When AuCs4IBrCl (P2/m, #10) is calculated with r2SCAN meta-GGA, the density is 4.069 g/cm³, the mean distance to the nearest neighbour is 3.601 Å, the lattice constant a is 8.983 Å, the lattice constant b is 5.181 Å, the lattice constant c is 9.022 Å and the β of the conventional cell is 109.3 °.
When BeO (P63mc) is measured, the band gap is 10.6 eV. We ran DD-RSH-CAM on wurtzite BeO (P63mc) and found that its calculated smallest direct gap is 11.70 eV.
When the lithium scandium selenide LiScSe2 (R-3m, #166) is calculated with r2SCAN meta-GGA, the calculated band gap is 1.48 eV.
When ordered RbCl0.25Br0.75 (Pm-3m, #221) is calculated with DFT (PBEsol), the volume is 38.9 Å³ per atom.